DFT results

Q: What does PBEsol on HSE06 bands + spin-orbit coupling give for TiSiC2 (R3m) (uniaxial [0001] strain of +1%) (remark: doubtful)?
A: The isotropic average of the electron mobility at T = 300 K is 76.53 cm²/(V s), the μn (∥ stress, 300 K) is 61.20 cm²/(V s) and the μn (⊥ stress, avg., 300 K) is 84.20 cm²/(V s).